Simulation summary

Calculations on a (100)-oriented TiNb$_2$Al$_9$ surface in C2/m (20.4 Å film) with PBE (remark: doubtful: it includes the strain energy of another functional's geometry) yield a surface energy γ of 1.7 J/m^2. With PBEsol, we obtain for a (100)-oriented Ti$_2$GeSi$_3$ surface in C2 (8.4 Å film) a mean NN distance of 2.539 Å, a slab thickness between the outermost nuclei of 6.472 Å and a shortest interatomic distance d$_{min}$ of 2.493 Å. Calculations on a (110)-oriented GdYN$_2$ surface in P4/mmm (9.8 Å film) with PBEsol yield a D(E) averaged from about 0.2 eV below to about 0.2 eV above E$_F$ of 0.016 states/eV per atom and a maximum site-projected spin moment of 6.784 μ_B. With PBE, we obtain for the neutral $\mathrm{V_{Li}}$ defect (next to 8 Li) in β-Li$_3$Sb (32-atom cell, Li-rich) an E$_f$ of 0.9 eV.